crystal & symmetry & method & remark & formation energy [eV/atom] & lab value \\
\hline
CuGaTe2 & R3m & PBE & - & -0.17 & CuGaTe2 (I-42d): formation enthalpy = -0.4358 eV/atom \\
K$_{4}$HBr$_{3}$ & P4/mmm & PBEsol & - & -1.41 & - \\
Ca$_{2}$PF & R$\bar{3}$m & PBE & - & -2.02 & - \\
Pd$_{2}$Ni$_{2}$PtSi$_{3}$ & Pm & r2SCAN & doubtful: it includes the strain energy of another functional's geometry & -0.38 & - \\
LaTaO4 & P-4m2 & MACE-MPA-0+D3(BJ) (machine-learned potential) & - & -3.16 & - \\
ZrNb$_{7}$ & P2/m & SevenNet-0 (machine-learned potential) & - & 0.05 & - \\
Ga$_{2}$AlNAs$_{2}$ & Imm2 & BLYP+D3 & doubtful: it includes the strain energy of another functional's geometry & -0.50 & - \\
MgCdZn$_{2}$Se$_{4}$ & Amm2 & PBE & doubtful: it includes the strain energy of another functional's geometry & -0.73 & - \\